Crystal & Space group & Case & Functional & Remark & Result \\
\hline
monoclinic HfO2 & P21/c & W on Hf's site, charge -1, spin 3/2, about C1 symmetry, nucleus: Hf with 7 O at 2.02 to 2.26 Å, 3.35 Å from the atom with the most spin & hybrid DFT (HSE06) & - & site spin magnetisation (Voronoi-cell integration) 0.013 electrons; Ns↑ − Ns↓ in the atom's PAW sphere 0.001 electrons; Nd↑ − Nd↓ in the atom's PAW sphere 0.012 electrons \\
fluorite CoSi2 Σ11 (113)[1-10] symmetric tilt boundary with Ru replacing Co & - & areal solute density 2.13 atoms/nm² & r2SCAN + Landauer transport & this method missed its lab check on pure metals' clean boundaries; may not be converged & solute contribution to the specific grain boundary resistance -0.36 fΩ m²; Sharvin-corrected specific resistance 1.63 fΩ m²; mean electron reflectivity 56.6 %; ballistic Landauer conductance per unit area 0.3482 ×10¹⁵ S/m² \\
gas-phase dissociative electron attachment e⁻ + HfCl3(OiPr) → HfCl3 + OiPr⁻ & - & - & B2GP-PLYP-D3(BJ)//ωB97X-D3(BJ) & not checked against measurements & 0 K thermochemical limit for the reaction 3.84 eV \\
gaseous trifluoroacetylacetone (enol) (Htfac) & - & C atom (bonded to 3 H and C), isolated molecule & r2SCAN on r2SCAN+rVV10 geometries & - & ground-state Bader charge of C 0.00 e; q_Bader(C) with the core hole (hole charge included) -1.11 e \\
polar orthorhombic (Pca21) HfO2 with Lu on 6.25% of the cation sites and Ta on 6.25% of the cation sites & - & stress-free, one quasi-random Hf28Lu2Ta2O64 cell, uniform polarization reversal with the polar and spacer layers swapping roles & DFT-PBEsol & not checked against measurements; another path to the same state is lower & ferroelectric switching barrier 81.5 meV per formula unit \\
perovskite (SrTiO3)_8 cell with Ga occupying 1 and Ta occupying 1 of the Ti positions & - & most stable ordering identified (R-3), optimized at zero stress & DFT (LDA) & not checked against measurements & calculated VBM–CBM gap 1.97 eV \\
the gas-phase ligand exchange WO2Cl2 + SiH3N(CH3)2 → WO2(N(CH3)2)Cl + SiH3Cl & - & - & CCSD(T)//ωB97X-D3(BJ) & not checked against measurements & ΔH of reaction at 298 K -36.7 kJ/mol \\
tetragonal MgF2 & - & point defect Cl_F & hybrid DFT (HSE06) & the host's gap may be too narrow & donor level (+/0) above Ev 1.45 eV; donor level (+/0) below Ec 8.01 eV \\